DFT results

formula & system & functional & remark & result \\
\hline
(101)-oriented alpha-cristobalite SiO2 with 4.9 Q3 Si-OH surface sites per nm² & band of the antisymmetric C-H stretch of CH3 bonded to N (the higher in wavenumber of 2 such; 5 modes per cell) at the reacting site after the step O-SiMe3* + Sn(NMe2)4 → O-Sn(NMe2)3* + SiMe3(NMe2) (earlier: SiMe3(NMe2) binds at O-H and loses NMe2 as HNMe2), 1.6 nm² cell & PBEsol & such values missed their lab check in r2SCAN+rVV10; the product may have lower forms & harmonic wavenumber (intensity-weighted mean) 3026 cm-1 \\
otherwise H-covered Si(110) & band of the symmetric Si-H stretch of SiH3 bonded to Si (one mode per cell) at the reacting site after the step Si2H6(g) → SiH3* + SiH3* (at two bonded surface atoms (bare Si and bare Ge)), 1.3 nm² cell & rev-vdW-DF2 & the product may have lower forms & harmonic wavenumber 2117 cm-1 \\
Ir(111), with a quarter layer of O in fcc hollows (2×2) & band of the antisymmetric Ru-C stretch of CH bonded to two C and Ru (mixed with the skeletal bend at Ru bonded to 10 C; skeletal bend at C bonded to three C and Ru; the higher in wavenumber of 2 such; one mode per cell) at the reacting site after the step Ru(EtCp)2 → C14H17Ru* + H* (Ru(EtCp)2 dissociates at a C-H bond of an ethyl's CH3), 1.0 nm² cell & rev-vdW-DF2 & such values missed their lab check in r2SCAN+rVV10; the product may have lower forms & harmonic wavenumber 436 cm-1 \\
amorphous HfO2 with a surface OH density of 6.7 nm⁻² & band of the bend of OH bonded to two Hf (the 4th highest in wavenumber of 4 such; one mode per cell) at the reacting site before the step O-H* + HfCl4 → O-HfCl3* + HCl, 1.2 nm² cell & rev-vdW-DF2 & such values missed their lab check in r2SCAN+rVV10; one small patch, and a learned potential made the glass; less sure, as it couples to atoms that were held & harmonic wavenumber 445 cm-1 \\